compound	space group	system	method	remark	result
CdZnSn2O6	R3, #146	Al replacing Sn (site 1 of 2), 1 in 8	DFT-PBEsol	-	total magnetization of the cell 1 Bohr magnetons; highest spin moment of any atom 0.088 Bohr magnetons
Mg3Cd2O5	Immm	(010) surface, 4.4 Å film	DFT-PBEsol	-	avg. NN distance rNN 2.145 Å; z_max − z_min of the slab's atomic positions 2.382 Å; shortest interatomic distance d_min 2.069 Å
Pb4S2SeTe	P2/m	neutral Pb vacancy (next to 3 S, 1 Se and 2 Te), 32-atom cell, from the pure elements	PW91	doubtful: it includes the strain energy of another functional's geometry	formation energy E_f 2.11 eV
Fe	-	(110) film, about 14 Å thick, with Cu for the outermost Fe	DFT (LDA)	-	magnetic moment per atom 1.52 μ_B/atom
LiBaB3S6	Cc, #9	-	PBE+D3	doubtful	reciprocal of the direction-averaged inverse hole effective mass 2.334 m0
WMoC	P3m1, #156	(11-20)-oriented surface, 7.6 Å film	vdW-DF	doubtful: it includes the strain energy of another functional's geometry	surface energy σ 3.01 J/m^2
Mn4Cu	R-3m, #166	-	DFT-PBEsol	-	lattice constant a 2.450 Å; c 30.50 Å; ρ_calc 8.905 g/cm³; avg. NN distance rNN 2.384 Å; shortest interatomic distance d_min 2.367 Å
Ti2NbCN2	Immm	-	DFT-PBEsol	-	mean density of states in a window of roughly ±0.4 eV centred on EF 0.365 states/eV per atom